Crystal  Case  Theory  Remark  Work function with the adsorbate [eV]
bare Cu(111)  reacted SbBr3 (split into Sb (on Cu) and 3 × Br (on Cu)), coverage 1.14 per nm²  r²SCAN on r²SCAN+rVV10 geometries  other products may be lower  5.00